{"compound": "bare Ru(0001)", "system": "reaction [C6H13S]* + HfCp(NMe2)3 → NMe2* + [C6H13S]Hf(C5H5)(NMe2)2 (HfCp(NMe2)3 = (cyclopentadienyl)tris(dimethylamido)hafnium) at a full inhibitor layer of hexanethiol (bound by HexSH → C6H13S* + ½ H2; 5.7 per nm²), 1.57 nm² cell, gas at 10 Pa", "method": "transition-state theory on r2SCAN+rVV10", "remark": "not checked against measurements; from a constrained structure, not a true saddle; the final products' energy is unknown; with estimated vibrations", "log10 of the net rate per site in s⁻¹, ignoring competing reactions (150 °C)": -109.5, "log10 of the net rate per site in s⁻¹, ignoring competing reactions (250 °C)": -89.9, "log10 of the net rate per site in s⁻¹, ignoring competing reactions (350 °C)": -76.6}
{"compound": "bare tungsten(110)", "system": "reaction Mo(PhEt)2 → C16H19Mo* + H* (by C-H scission; Mo(PhEt)2 = bis(ethylbenzene)molybdenum) at a full inhibitor layer of trimethoxy(propyl)silane (bound by Si(nPr)(OMe)3 → SiC5H13O2* + CH2O* + ½ H2; 2.0 per nm²), less one molecule per cell,, A = 1.48 nm², P = 10 Pa", "method": "transition-state theory on r2SCAN+rVV10", "remark": "not checked against measurements; from a constrained structure, not a true saddle; the reference layer relaxed to a lower form; with estimated vibrations", "log10 of the net rate per site in s⁻¹, ignoring competing reactions (150 °C)": 4.2, "log10 of the net rate per site in s⁻¹, ignoring competing reactions (250 °C)": 4.1, "log10 of the net rate per site in s⁻¹, ignoring competing reactions (350 °C)": 4.1}
{"compound": "amorphous SiO2 surface bearing 4.1 OH groups per nm²", "system": "reaction O-[C3H9Si]* + Hf(NEtMe)4 → O-Hf(NEtMe)3* + [C3H9Si]NEtMe (Hf(NEtMe)4 = tetrakis(ethylmethylamido)hafnium) at a full inhibitor layer of (dimethylamino)trimethylsilane (bound by SiMe3(NMe2) + H* → SiC3H9* + C2H7N; 2.8 per nm²), less one molecule per cell,, A = 1.45 nm², P = 10 Pa", "method": "transition-state theory on ωB97M-V//r2SCAN+rVV10", "remark": "not checked against measurements; one patch of a glass that a learned potential made; other bonds change too; the slab has a lower form; with estimated vibrations", "log10 of the net rate per site in s⁻¹, ignoring competing reactions (150 °C)": -22.5, "log10 of the net rate per site in s⁻¹, ignoring competing reactions (250 °C)": -19.7, "log10 of the net rate per site in s⁻¹, ignoring competing reactions (350 °C)": -17.8}
{"compound": "amorphous HfO2 surface bearing 6.7 OH groups per nm²", "system": "reaction O-[C3H9Si]* + Hf(NMe2)4 → O-Hf(NMe2)3* + [C3H9Si]NMe2 (Hf(NMe2)4 = tetrakis(dimethylamido)hafnium) at a full inhibitor layer of chlorotrimethylsilane (bound by SiMe3Cl + H* → SiC3H9* + HCl; 2.5 per nm²), less one molecule per cell,, A = 1.19 nm², P = 10 Pa", "method": "transition-state theory on HSE06-D3(BJ)//r2SCAN+rVV10", "remark": "not checked against measurements; from a constrained structure, not a true saddle; one patch of a glass that a learned potential made; other bonds change too; with estimated vibrations", "log10 of the net rate per site in s⁻¹, ignoring competing reactions (150 °C)": -7.6, "log10 of the net rate per site in s⁻¹, ignoring competing reactions (250 °C)": -7.6, "log10 of the net rate per site in s⁻¹, ignoring competing reactions (350 °C)": -7.6}
{"compound": "clean TiN (100) facet", "system": "reaction BuCN → C5H8N* + H* (by C-H scission, on the surface's metal atoms; BuCN = pentanenitrile), A = 1.16 nm², P = 10 Pa", "method": "transition-state theory on rev-vdW-DF2//r2SCAN+rVV10", "remark": "this method missed its lab check on sticking probabilities; assumes that the H is carried off", "log10 of the net rate per site in s⁻¹, ignoring competing reactions (150 °C)": -5.6, "log10 of the net rate per site in s⁻¹, ignoring competing reactions (250 °C)": -4.7, "log10 of the net rate per site in s⁻¹, ignoring competing reactions (350 °C)": -4.0, "log10 of the net rate per site in s⁻¹, ignoring competing reactions (450 °C)": -3.5}
{"compound": "amorphous Si3N4 with surface densities of 4.3 NH2 and 4.3 NH per nm²", "system": "reaction Mo(CO)6 → MoC6O6(NH2)* (in which the surface's Si-N bond parts, with what it took from the surface in brackets) at a full inhibitor layer of pivalic acid (bound by tBuCOOH + NH2* → C5H9O2* + NH3; 3.4 per nm²), less one molecule per cell,, A = 1.16 nm², P = 10 Pa", "method": "transition-state theory on HSE06-D3(BJ)//r2SCAN+rVV10", "remark": "not checked against measurements; its edge-sharing tetrahedra may be unusually reactive; one patch of a glass that a learned potential made; the product can fall back, so it assumes a further step that takes 1 s; the slab has a lower form; with estimated vibrations", "log10 of the net rate per site in s⁻¹, ignoring competing reactions (150 °C)": -23.6, "log10 of the net rate per site in s⁻¹, ignoring competing reactions (250 °C)": -19.4, "log10 of the net rate per site in s⁻¹, ignoring competing reactions (350 °C)": -18.1}
{"compound": "bare Mo(110)", "system": "reaction Mo(C6H6)2 → C12H11Mo* + H* (by C-H scission) at a full inhibitor layer of butanethiol (bound by BuSH → C4H9S* + ½ H2; 5.9 per nm²), less one molecule per cell,, 1.54 nm² cell, gas at 10 Pa", "method": "transition-state theory on optB88-vdW//r2SCAN+rVV10", "remark": "not checked against measurements; a spectator ligand has slipped on or left its metal; a structure isn't fully relaxed; assumes that the H is carried off; with estimated vibrations", "log10 of the net rate per site in s⁻¹, ignoring competing reactions (150 °C)": -29.2, "log10 of the net rate per site in s⁻¹, ignoring competing reactions (250 °C)": -23.8, "log10 of the net rate per site in s⁻¹, ignoring competing reactions (350 °C)": -20.1}
{"compound": "bare Cu(111)", "system": "reaction [C6H13S]* + HfCl4 → Cl* + [C6H13S]HfCl3 at a full inhibitor layer of hexanethiol (bound by HexSH → C6H13S* + ½ H2; 6.1 per nm²), less one molecule per cell,, 1.48 nm² cell, gas at 10 Pa", "method": "transition-state theory on r2SCAN+rVV10", "remark": "not checked against measurements; from a constrained structure, not a true saddle; the products lie above the transition state; the top may be a constrained point on the way into the layer; with estimated vibrations", "log10 of the net rate per site in s⁻¹, ignoring competing reactions (150 °C)": -8.1, "log10 of the net rate per site in s⁻¹, ignoring competing reactions (250 °C)": -6.7, "log10 of the net rate per site in s⁻¹, ignoring competing reactions (350 °C)": -5.6}
{"compound": "hydroxylated m-ZrO2(-111), bridging OH coverage 4.5 nm⁻²", "system": "reaction O-H* + Ru(EtCp)2 → O-Ru(EtCp)* + EtCpH (Ru(EtCp)2 = bis(ethylcyclopentadienyl)ruthenium) at a full inhibitor layer of butylphosphonic acid (bound by BuPO3H2 + OH* → PC4H10O3* + H2O; 4.5 per nm²), less one molecule per cell,, A = 1.33 nm², P = 10 Pa", "method": "transition-state theory on ωB97M-V//r2SCAN+rVV10", "remark": "not checked against measurements; from a constrained structure, not a true saddle; the final products' energy is unknown; the reference layer relaxed to a lower form; with estimated vibrations", "log10 of the net rate per site in s⁻¹, ignoring competing reactions (150 °C)": -55.7, "log10 of the net rate per site in s⁻¹, ignoring competing reactions (250 °C)": -45.4, "log10 of the net rate per site in s⁻¹, ignoring competing reactions (350 °C)": -38.4}
{"compound": "amorphous Ta2O5 surface bearing 4.7 OH groups per nm²", "system": "reaction [C5H7O2]* + Ru(EtCp)2 → EtCp* + [C5H7O2]Ru(EtCp)* (Ru(EtCp)2 = bis(ethylcyclopentadienyl)ruthenium) at a full inhibitor layer of acetylacetone (enol) (bound by Hacac + OH* → C5H7O2* + H2O; 3.1 per nm²), less one molecule per cell,, A = 1.27 nm², P = 10 Pa", "method": "transition-state theory on rev-vdW-DF2//r2SCAN+rVV10", "remark": "not checked against measurements; a lower path may exist; from a constrained structure, not a true saddle; one patch of a glass that a learned potential made; the constraint may raise the top; the product can fall back, so it assumes a further step that takes 1 s; the slab has a lower form; with estimated vibrations", "log10 of the net rate per site in s⁻¹, ignoring competing reactions (150 °C)": -43.0, "log10 of the net rate per site in s⁻¹, ignoring competing reactions (250 °C)": -35.4, "log10 of the net rate per site in s⁻¹, ignoring competing reactions (350 °C)": -31.8}
{"compound": "wurtzite CoO(0001) with 5.7 bridging OH per nm² (a model of cobalt's native oxide)", "system": "reaction MoCl5 → MoCl4* + Cl* at a full inhibitor layer of acetylacetone (enol) (bound by Hacac + OH* → C5H7O2* + H2O; 2.8 per nm²), less one molecule per cell,, 1.40 nm² cell, gas at 10 Pa", "method": "transition-state theory on rev-vdW-DF2//r2SCAN+rVV10", "remark": "not checked against measurements; a product has no bond to the surface, and might desorb; a surface atom is drawn up, over an unknown barrier; its electronic state is in doubt; the product can fall back, so it assumes a further step that takes 1 s; this method nearly closes the oxide's gap; with estimated vibrations", "log10 of the net rate per site in s⁻¹, ignoring competing reactions (250 °C)": -7.3, "log10 of the net rate per site in s⁻¹, ignoring competing reactions (400 °C)": -5.6, "log10 of the net rate per site in s⁻¹, ignoring competing reactions (550 °C)": -4.4}
{"compound": "amorphous TiO2 surface bearing 4.1 OH groups per nm²", "system": "reaction O-H* + HfCp(NMe2)3 → O-Hf(C5H5)(NMe2)2* + HNMe2 (HfCp(NMe2)3 = (cyclopentadienyl)tris(dimethylamido)hafnium), A = 1.46 nm², P = 10 Pa", "method": "transition-state theory on HSE06-D3(BJ)//r2SCAN+rVV10", "remark": "r2SCAN+rVV10 missed its lab check on sticking probabilities; an upper limit; no saddle was found; one patch of a glass that a learned potential made; the adsorbed molecule has a nearly broken bond", "log10 of the net rate per site in s⁻¹, ignoring competing reactions (150 °C)": 4.1, "log10 of the net rate per site in s⁻¹, ignoring competing reactions (250 °C)": 4.1, "log10 of the net rate per site in s⁻¹, ignoring competing reactions (350 °C)": 4.0, "log10 of the net rate per site in s⁻¹, ignoring competing reactions (450 °C)": 4.0}
{"compound": "amorphous Al2O3 surface bearing 7.2 OH groups per nm²", "system": "reaction O-[C3H9Si]* + MoO2Br2 → O-MoO2Br* + [C3H9Si]Br at a full inhibitor layer of (dimethylamino)trimethylsilane (bound by SiMe3(NMe2) + H* → SiC3H9* + C2H7N; 2.7 per nm²), less one molecule per cell,, A = 1.11 nm², P = 10 Pa", "method": "transition-state theory on optB88-vdW//r2SCAN+rVV10", "remark": "not checked against measurements; one patch of a glass that a learned potential made; the slab has a lower form; with estimated vibrations", "log10 of the net rate per site in s⁻¹, ignoring competing reactions (250 °C)": -2.5, "log10 of the net rate per site in s⁻¹, ignoring competing reactions (400 °C)": -1.3, "log10 of the net rate per site in s⁻¹, ignoring competing reactions (550 °C)": -1.1}
{"compound": "clean (001) surface of C54-TiSi2", "system": "reaction Hf(NMe2)4 → C8H23HfN4* + H* (by C-H scission; Hf(NMe2)4 = tetrakis(dimethylamido)hafnium) at a full inhibitor layer of butanal (bound by butanal → C4H7O* + H*; 3.8 per nm²), A = 1.57 nm², P = 10 Pa", "method": "transition-state theory on rev-vdW-DF2//r2SCAN+rVV10", "remark": "not checked against measurements; a product has no bond to the surface, and might desorb; an unconfirmed saddle; assumes that the H is carried off; the inhibitors move aside, over an unknown barrier; the slab has a lower form; with estimated vibrations", "log10 of the net rate per site in s⁻¹, ignoring competing reactions (150 °C)": -9.5, "log10 of the net rate per site in s⁻¹, ignoring competing reactions (250 °C)": -9.1, "log10 of the net rate per site in s⁻¹, ignoring competing reactions (350 °C)": -8.7}